Ir3 Sn4 (R-3m) was studied in HISS, where its electronic density of states near the Fermi level (within about 0.2 eV) equals 0.265 states/eV per atom.